Calculated properties

According to r²SCAN, Ca2SnSe3 (space group P-3m1) has an average volume per atom of 26.8 Å³ per atom.
According to r²SCAN, LuNiAs (space group Pnma) has an average volume per atom of 16.4 Å³ per atom.
According to r²SCAN, Sc3Ti13C8 (space group R-3m) has an average volume per atom of 14.0 Å³ per atom.
At the r²SCAN level, BaAgAl3 (space group I4mm) shows an average volume per atom of 23.5 Å³ per atom.
According to r²SCAN, Sr7Ag24CuF48 (space group Cmm2) has an average volume per atom of 16.8 Å³ per atom.
According to LDA, Sr5Mg24Ge18 (space group Cmmm) has an average volume per atom of 21.9 Å³ per atom.
According to r²SCAN, Mg3Al14O24 (space group Cm) has an average volume per atom of 9.4 Å³ per atom.
According to r²SCAN, Hf8Cd2Al2N5 (space group R3m) has an average volume per atom of 15.2 Å³ per atom.
At the r²SCAN level, Lu3Al3Ti2O12 (space group Ia-3d) shows an average volume per atom of 11.2 Å³ per atom.
At the r2SCAN+rVV10 level, CsRb(SH)(SeH) (space group P2_1) shows an average volume per atom of 28.8 Å³ per atom.
According to r²SCAN, Cu5Sb2 (space group Ibam) has an average volume per atom of 15.2 Å³ per atom.
At the HSE level, Y13HfGe7Se7 (space group R3) shows an average volume per atom of 24.6 Å³ per atom.